Simulation summary

When Ta₉Sn₂Pb intermetallic (space group C2/m, no. 12) (under biaxial strain of -2.4% in the (100) plane) is calculated with HSE03+SOC, the calculated band gap is 0.0 eV.

We ran r2SCAN on Ca₃S₂Se (space group P3̄m1, no. 164) and found that its mass density is 3.013 g/cm3, its mean nearest-neighbour (NN) spacing is 2.881 Å, its unit-cell edge length a is 4.089 Å, its cell parameter along the c axis is 10.02 Å and its mean distance d_avg of the 6 nearest atoms from the Ca site is 2.892 Å.

When ZnTlAlSe₂STe (space group P1, no. 1) is calculated with PET-OMat-S (machine-learned potential), the polycrystalline shear wave velocity is 1.882 km/s and the θ_D from the mean sound velocity is 205.3 K.

When TiV₂CN₂ (space group P3m1, no. 156) is calculated with PBEsol, the average volume per atom is 9 Å3/atom.

We ran r2SCAN on MgCaRh2Ge2 (space group P4mm) and found that its 300 K lattice-scattering resistivity in the basal plane is 40.49 μΩ cm, its e-ph resistivity at 300 K (I ∥ c) is 46.39 μΩ cm, its λ_ep is 0.533 and its electron mean free path at 300 K is 4.890 nm.

When In₇NAs₆ (space group R3, no. 146) is calculated with PBEsol, the average volume per atom is 26 Å3/atom.

We ran LAK on titanium platinum tin silicide (Ti₄Pt₄Sn₃Si) (space group P4̄3m, no. 215) (remark: doubtful: it includes the strain energy of another functional's geometry) and found that its E_f is -0.9 eV atom⁻¹.

We ran PBEsol on PtNi5 (space group P-6m2) (-0.75% biaxial strain in the (0001) plane) and found that its calculated band gap is 0.0 eV.

When TiPd₂Cu intermetallic (space group I4/mmm, no. 139) is calculated with PET-OMat-S (machine-learned potential), the Hill shear modulus is 69.87 GPa, the Hill-averaged Young's modulus is 182.6 GPa, the single-crystal elastic constant C11 is 207.9 GPa, the single-crystal elastic constant C12 is 136.2 GPa, the single-crystal elastic constant C13 is 126.3 GPa and the single-crystal elastic constant C33 is 224.5 GPa.

When PdInSn intermetallic (space group F4̄3m, no. 216) is calculated with PBEsol, the average volume per atom is 22 Å3/atom.

When LuAg₂In intermetallic (space group Fm3̄m, no. 225) is calculated with HSE06 (remark: doubtful: it includes the strain energy of another functional's geometry), the E_f is -0.4 eV atom⁻¹.

When ScSb₃Se₃Te₃ (space group Pm, no. 6) is calculated with r²SCAN+rVV10+SOC, the average volume per atom is 30 Å3/atom.